DFT results

revPBE run on tetragonal manganese zinc telluride (MnZnTe₂) (space group P-4m2, #115) finished: largest local magnetic moment (spin contribution) = 3.948 μ_B
PBE run on monoclinic GeSiN₂O (space group Cc, #9) finished: lattice constant a = 9.211 Å, lattice parameter b = 5.688 Å, lattice parameter c = 5.030 Å, mass per unit volume = 3.648 g/cm3, mean distance to the closest neighbouring atom = 1.707 Å, angle β between the conventional lattice vectors a and c = 90.71 deg
GLLB-SC run on monoclinic SnGeBi₄Se₈ (space group C2/m, #12) finished: harmonic mean of the directional hole effective masses = 0.216 m₀
PBE run on rhombohedral Pd₆GeBi (space group R-3m, #166), (0001) biaxial strain, ε = +3% finished: V/N = 17.2 Å³/atom